Computed values

When LaRhPdAu (space group Pmmm, No. 47) is calculated with r2SCAN, the E_form is -0.68 eV/atom.